Compound  Space group  Case  Theory  Remark  Result
gallium monoarsenide  F-43m  C_As at the As core of the vacancy-type Frank partial dislocation, 1/3⟨111⟩ partial dislocation, line along ⟨110⟩, fault in the (111) plane, core configuration of lowest energy found, periodic images of the defect 16.0 Å apart along the line  r2SCAN  this method missed its lab check in Si; includes the potential of a charged line, which depends on the cell  binding energy to the dislocation in charge state -1 (positive = attractive) 0.55 eV
HF-loaded (2.0 per nm²) AlN(0001) with 75 % F coverage relative to top-layer Al  -  cell area 1.00 nm²  r2SCAN+rVV10  a rebuilt layer, which a real surface needn't reach; the polar slab has an unscreened field  E_HOMO of the slab's top half (vs. vacuum level) -8.44 eV; LUMO level of the upper half of the slab relative to vacuum -3.38 eV